Calculated properties

Compound & Symmetry & System & Functional & Result \\
\hline
Ca5PdAg4 & P4/mmm & - & DFT (r2SCAN) & DOS within ~0.2 eV of EF 0.573 states/eV per atom \\
Ti2S3Te & P3m1 & - & rVV10 & DOS within ~0.2 eV of EF 0.400 states/eV per atom; G_VRH 22.63 GPa; E_VRH 56.87 GPa; second-order elastic constant C11 112.1 GPa; second-order elastic constant C12 28.96 GPa; second-order elastic constant C13 14.04 GPa \\
Ni5AlSe2 & I4/mmm & - & TASK & DOS within ~0.2 eV of EF 0.534 states/eV per atom \\
Ag2CuAl4 & R3m & -3% biaxial strain parallel to (0001) & DFT (LDA) & DOS within ~0.2 eV of EF 0.291 states/eV per atom; half-trace of the in-plane stress tensor (compression negative) -5.617 GPa \\